Simulation summary

Within r²SCAN+rVV10, Ca2AuBi (Fm-3m) is found to have a cell volume per atom of 26.7 Å³ per atom.
Within r2SCAN meta-GGA, LiCo3Ni4Si14 (3-1-21) (R3) (ISPIN = 1) is found to have a γ_surf of 1.25 J m⁻².
Within HSE06 hybrid DFT, Na2LiTaNb2O6 (P63/mmc) is found to have a calculated band gap of 2.26 eV.
Ag3Cu3P2S8 (P1) was studied in perturbation theory (r²SCAN), where its AMSET input high-frequency relative permittivity equals 7.5.
ScHfN2 (P4/mmm) (spin-orbit: if heavy) was studied in Ziman's formula (on r²SCAN's electron-phonon coupling, with PBEsol's spin-orbit correction), where its r2SCAN phonon-limited temperature coefficient of resistivity α at room temperature with any correction for spin-orbit coupling equals 0.472 % per K.
Tb2YN (P-3m1) was studied in r2SCAN meta-GGA, where its elastic shear modulus equals 31 GPa and its Young's modulus E equals 79 GPa.
AlTe (R3m) was studied in r²SCAN+rVV10, where its B_0 equals 25 GPa.
Within G0W0 from r²SCAN (with r²SCAN's spin-orbit coupling added), wurtzite-derived Mg2SbN3 (Cmc21) is found to have a calculated G0W0+SOC direct band gap of 3.08 eV and a calculated direct QP gap minus fundamental QP gap (G_0W_0, SOC included) of 0.00 eV.
Li2PdH3 (Cmmm) was studied in r2SCAN meta-GGA, where its density equals 4.40 g cm⁻³, its energy relative to the most stable decomposition products equals 22 meV/atom, its E_coh per atom equals 2.77 eV per atom and its N(E_F) equals 0.09 per eV per atom.
Within a thermal average over PBEsol's bands (fitted to HSE06's, with spin-orbit coupling), Ga4Si2As2TeSe3 (P3m1) (carriers: holes) is found to have a valence-band conductivity effective mass based on HSE06 bands of 0.282 mₑ.
Within r²SCAN+U, TlFeOF2 (P4/mmm) is found to have an elastic shear modulus of 53 GPa and a Young's modulus E of 136 GPa.
KFePtO4 (100) (P2/c) was studied in r²SCAN+U (remark: may be polar), where its γ_surf equals 1.20 J m⁻².